Computed values

## Co2Pt, (001) film, roughly 11 Å in thickness, outermost Co sites occupied by Fe
GGA-PBEsol results
density of states N(E) averaged over approximately EF ± 0.2 eV: 1.050 states/eV per atom
largest single-site spin moment (m_max): 3.039 μ_B

## TaRuRhGe, (100) film, around 8 Å in thickness
GGA-PBEsol results
density of states N(E) averaged over approximately EF ± 0.2 eV: 0.736 states/eV per atom

## TaPtSe3Te (space group Cm, #8), sheet, 4-layer
rVV10 results
density of states N(E) averaged over approximately EF ± 0.2 eV: 0.598 states/eV per atom

## Mg5LaAg4 (space group P4/mmm), (110) surface, 9.3 Å film
r2SCAN+D3(BJ)+SOC results
density of states N(E) averaged over approximately EF ± 0.2 eV: 0.485 states/eV per atom

## RuPtO4 (space group P21/c), (010) surface, 4.5 Å film
GGA-PBEsol results
density of states N(E) averaged over approximately EF ± 0.2 eV: 0.884 states/eV per atom

## (110) K2CuO2 surface (space group I4/mmm, #139), 10.9 Å thick film
LDA results
density of states N(E) averaged over approximately EF ± 0.2 eV: 1.574 states/eV per atom
largest single-site spin moment (m_max): 0.000 μ_B

## Ca5Mg (space group P-6m2, #187)
GGA-PBEsol results
density of states N(E) averaged over approximately EF ± 0.2 eV: 1.218 states/eV per atom

## CdSn4Te5 (space group I4/mmm, #139)
GGA-PBEsol results
density of states N(E) averaged over approximately EF ± 0.2 eV: 0.146 states/eV per atom
arithmetic mean of the Voigt and Reuss shear moduli: 26.02 GPa
Young's modulus E in the Hill approximation: 66.17 GPa
elastic constant C11: 80.76 GPa
elastic constant C12: 48.55 GPa
elastic constant C13: 12.49 GPa

## tin arsenide (SnAs) (space group I4mm, #107), (100) surface plane, 9.9 Å thick film
GGA-PBEsol results
density of states N(E) averaged over approximately EF ± 0.2 eV: 0.677 states/eV per atom

## Sm2Mo2C3 (space group C2/m, #12)
HSE results
density of states N(E) averaged over approximately EF ± 0.2 eV: 0.408 states/eV per atom
spin polarization ratio near the Fermi energy: 25.66 %
largest single-site spin moment (m_max): 5.066 μ_B

## TaAu2Cu, (110) film, roughly 8 Å in thickness, outermost Au sites occupied by Li
r²SCAN results
density of states N(E) averaged over approximately EF ± 0.2 eV: 0.664 states/eV per atom

## LaAg2Zn2, (100) film, approximately 8 Å thick, indexed in the unit cell of the ordered structure
r²SCAN results
density of states N(E) averaged over approximately EF ± 0.2 eV: 0.569 states/eV per atom

## LaSc2Ga4 (space group Immm, #71)
r2SCAN+SOC results
density of states N(E) averaged over approximately EF ± 0.2 eV: 0.524 states/eV per atom

## Ta4Rh5In (space group P4/mmm), (110) surface, 4.1 Å film
WC results
density of states N(E) averaged over approximately EF ± 0.2 eV: 0.823 states/eV per atom

## MgNiIn (space group Pnma), (100) surface, 4.3 Å film
LDA results
remark: doubtful
density of states N(E) averaged over approximately EF ± 0.2 eV: 0.756 states/eV per atom

## Mg3Ir2Ag, (110) film, about 11 Å thick (on the ordered crystal's own axes), with Cu for the outermost Ag
HISS results
density of states N(E) averaged over approximately EF ± 0.2 eV: 0.243 states/eV per atom